Calculated properties

Compound	System	Functional	Remark	Energy of the transition state relative to the gas-phase reactant [eV]
CH₃CH₂I* → CH₂CH₂I* + H* on Rh(111) at a MeCp precoverage of 1.9 nm⁻²	simulation cell of 1.57 nm² in the surface plane	rev-vdW-DF2	this method missed its lab check on clean surfaces' barriers; any barrier to entering the layer is left out; only an estimate, as no saddle converged; a reactant or product has no intact minimum; further bonds break past the saddle	-0.20
the reaction Al(CH3)3* → Al(CH3)2* + CH3* on Mo(321) precovered with 7.2 CH3 per nm²	1.11 nm² cell	RPBE//rev-vdW-DF2	the saddle has no imaginary mode on a rigid slab; the layer rearranges into a higher form than its reference, and a lower one may exist; the search may have missed a lower arrangement of the layer	2.18
NH₃* → NH₂* + H* step on the (211) facet of Ir precovered with 1.6 hfac per nm²	1.82 nm² cell, hfac: hexafluoroacetylacetonate	RPBE//rev-vdW-DF2	any barrier to entering the layer is left out	-0.04
the reaction Ti(N(CH3)2)3(Cp)* → Ti(cyclo[CCHCHCHCH])(N(CH3)2)3* + H* on Si-terminated C54-TiSi2(111) precovered with 13.2 H per nm²	1.82 nm² cell	rev-vdW-DF2	this method missed its lab check on clean surfaces' barriers; the layer has a lower arrangement that the search missed; the surface itself rearranges; counts from the reactant's rearranged layer; the top may be too high, as its layer is in a higher form than the reactant's; the search may have missed a lower arrangement of the layer; may include a further rebuilding of the surface	0.36
the reaction Ru(CH3)Cp(CO)2* → RuCp(CO)2* + CH3* on Ru(0001) precovered with 10.1 O per nm²	1.59 nm² cell	r2SCAN+rVV10//rev-vdW-DF2	the same calculation in rev-vdW-DF2 missed its lab check on clean surfaces' barriers; any barrier to entering the layer is left out	-0.33
surface step SiI₃OCH(CH₂N(CH₃)₂)(CH₃)* → dmap* + SiI₃* on the Ni/Si-terminated NiSi(010) surface (axes b < a < c)	dmap: 1-dimethylamino-2-propoxide	RPBE//rev-vdW-DF2	the path may rise further; it probably has a faster way to split; may include a sideways shift of the top layer, which this method favours; only an estimate, as no saddle converged	0.71